Computed values

[r2SCAN meta-GGA] Sc₇Bi (#225): Sc 3d partial density of states at the Fermi level per eV per Sc atom = 1.01, Bi 6s partial density of states at the Fermi level per eV per Bi atom = 0.003, Bi 6p partial density of states at the Fermi level per eV per Bi atom = 0.075
[r2SCAN meta-GGA] Zr₆ZnTe₂ (#189): Zr 4d partial density of states at the Fermi level per eV per Zr atom = 0.53, Zn 3d partial density of states at the Fermi level per eV per Zn atom = 0.017, Te 5s partial density of states at the Fermi level per eV per Te atom = 0.003, Te 5p partial density of states at the Fermi level per eV per Te atom = 0.055